Task: estimate the HSE06 hybrid DFT result for a neutral C vacancy (V_{C}) (site 2 of 2) in Si2CGe (Pmc21, no. 26) (32-site supercell, all Δμ = 0 relative to the elemental phases) (remark: doubtful: it includes the strain energy of another functional's geometry).
Answer: formation energy 0.96 eV

Task: estimate the MS2 result for a Mg substitutional on Al (Mg_{Al}) in InAlAs2 (P3m1, no. 156) (substituted fraction x = 1/9).
Answer: theoretical max. energy gap near EF 0.959 eV and theoretical HOMO-LUMO energy gap ΔEHL 0.000 eV

Q: What does PBEsol+DMFT give for Hf2ZrNi (P4/mmm, no. 123)?
A: The largest screened d-shell local moment in the paramagnetic phase is 0.081 μB, the largest equal-time local magnetic moment of any d shell is 1.041 μB and the quasi-particle mass in units of the bare band mass is 1.079.

Task: estimate the HSEsol result for TaMoSi2C4 (P3m1, no. 156).
Answer: electronic DOS in a window of about ±0.4 eV centered on the Fermi energy 0.290 states/eV per atom

Task: estimate the HSE06 hybrid DFT result for TaFeAs (P-62m, no. 189) (remark: doubtful: the cell isn't fully relaxed).
Answer: mean atomic volume 14.6 Å3/atom

Task: estimate the r2SCAN meta-GGA result for a neutral Au vacancy (V_{Au}) (site 5 of 7) in Au12CuIn3 (Amm2, no. 38) (32 atoms/cell).
Answer: mean outward displacement of first-shell atoms from the defect site -0.074 Å and largest atomic shift in the host crystal 0.146 Å

Q: What does rVV10 give for HgB2C8N8 (P-3m1, no. 164)?
A: The bulk modulus B0 is 18 GPa.

Task: estimate the r2SCAN meta-GGA result for a LaBi3(100) slab (I4/mmm, no. 139) (slab thickness = 11.8 Å).
Answer: work function 3.84 eV

Q: What does DFT-LDA give for the (101) surface of Nb4VIr5 (P4/mmm) (11.2 Å film)?
A: The electronic DOS in a window of about ±0.2 eV centered on the Fermi energy is 0.837 states/eV per atom.

Q: What does HSE06 hybrid DFT give for a Sn substitutional on In (Sn_{In}) (site 2 of 2) in La9In3O2 (P-3m1, no. 164) (substituted fraction x = 1/6)?
A: The substitution energy E_sub is -0.51 eV.

Task: estimate the HSE06 hybrid DFT result for In3Ga2As4Sb (Cm, no. 8).
Answer: mean atomic volume 27.3 Å3/atom

Q: What does vdW-DF2 give for a Ti3Ru2Au(110) slab (P4/mmm, no. 123) (slab thickness = 8.6 Å) (remark: doubtful: it includes the strain energy of another functional's geometry)?
A: The E_surf is 1.52 J/m².

Q: What does LAK give for an AuSnAs(100) slab (C2, no. 5) (slab thickness = 13.3 Å) (remark: doubtful: it includes the strain energy of another functional's geometry)?
A: The E_surf is 0.53 J/m².

Task: estimate the r2SCANh result for Cu3PS4 (Pmn21).
Answer: theoretical max. energy gap near EF 2.067 eV and theoretical HOMO-LUMO energy gap ΔEHL 2.067 eV

Q: What does PET-MAD-S 1.6 (machine-learned potential) give for PdAuAg (C2, no. 5)?
A: The mean atomic volume is 16.6 Å3/atom.

Task: estimate the AM05 result for TaW4Ge2Si8 (I4/mmm, no. 139).
Answer: electronic DOS in a window of about ±0.4 eV centered on the Fermi energy 0.190 states/eV per atom

Q: What does DFT-LDA give for Sc6Zr3SO2 (C2/m, no. 12)?
A: The electronic DOS in a window of about ±0.4 eV centered on the Fermi energy is 0.998 states/eV per atom.

Task: estimate the DFT (PBEsol) result for a neutral Pd vacancy (V_{Pd}) in La4RhPd (P4/mcc, no. 124) (24 atoms/cell).
Answer: electronic DOS in a window of about ±0.4 eV centered on the Fermi energy 1.293 states/eV per atom

Q: What does MACE-MPA-0 (machine-learned potential) give for a TiMn2Ga3(100) slab (Cmmm, no. 65) (slab thickness = 3.8 Å)?
A: The E_surf is 1.38 J/m².

Task: estimate the rev-vdW-DF2 result for a CaPt2GeSi(100) slab (P4/nmm, no. 129) (slab thickness = 12.7 Å).
Answer: electronic DOS in a window of about ±0.2 eV centered on the Fermi energy 0.358 states/eV per atom

Task: estimate the HSE06 hybrid DFT result for a neutral Ta-on-Ti antisite defect (Ta_{Ti}) in Ti2TaB6 (P-31m, no. 162) (54-site supercell, all Δμ = 0 relative to the elemental phases) (remark: doubtful: it includes the strain energy of another functional's geometry).
Answer: formation energy 1.24 eV

Q: What does BEEF-vdW give for a sheet of Pt2SSe3 (Cm) (2 layers)?
A: The theoretical electronic band gap is 0.53 eV.

Task: estimate the BEEF-vdW result for a neutral O vacancy (next to 1 Fe and 1 Zr) in Sr3ZrFe2O9 (P-3m1) (45-atom cell, from the pure elements) (remark: doubtful: it includes the strain energy of another functional's geometry).
Answer: formation energy 2.04 eV

Q: What does r2SCAN meta-GGA give for Ba2MgP2 (Cmc21, no. 36)?
A: The average electron effective mass is 0.47 mₑ.